orthorhombic KAsO₂ (Pbcm, orthorhombic), p-type transport by HSE06 with spin–orbit coupling (remark: The holes are so heavy that they may hop rather than move in bands, which the calculation assumes) → Seebeck coefficient at 900 K (doping 1e+18 per cm³) 862 μV/K, Seebeck coefficient at 900 K (doping 1e+19 per cm³) 663 μV/K, Seebeck coefficient at 900 K (doping 1e+20 per cm³) 465 μV/K, Seebeck coefficient at 900 K (doping 1e+21 per cm³) 266 μV/K
hexagonal Ti₂Sn (P6₃/mmc, hexagonal), p-type transport by r²SCAN with spin–orbit coupling (remark: The undoped crystal's own electrons and holes change the coefficient by 10 μV/K or more up to 10²¹ per cm³ at 300 K, up to 10²¹ at 600 K and up to 10²¹ at 900 K, and the second set's often at heavier doping and lower temperature too. Those values hang on the overlap, and on giving electrons and holes the same relaxation time. HSE06 gives these bands no gap) → Seebeck coefficient at 600 K (doping 1e+18 per cm³) 8 μV/K, Seebeck coefficient at 600 K (doping 1e+19 per cm³) 9 μV/K, Seebeck coefficient at 600 K (doping 1e+20 per cm³) 14 μV/K, Seebeck coefficient at 600 K (doping 1e+21 per cm³) 54 μV/K
L-SbOF (Pnma, orthorhombic), p-type transport by HSE06 with spin–orbit coupling → Seebeck coefficient at 600 K (doping 1e+18 per cm³) 616 μV/K, Seebeck coefficient at 600 K (doping 1e+19 per cm³) 418 μV/K, Seebeck coefficient at 600 K (doping 1e+20 per cm³) 225 μV/K, Seebeck coefficient at 600 K (doping 1e+21 per cm³) 72 μV/K
stannite-type CuZn₂GaSe₄, electron transport by r²SCAN with spin–orbit coupling → Seebeck coefficient at 300 K (doping 1e+18 per cm³) -216 μV/K, Seebeck coefficient at 300 K (doping 1e+19 per cm³) -73 μV/K, Seebeck coefficient at 300 K (doping 1e+20 per cm³) -21 μV/K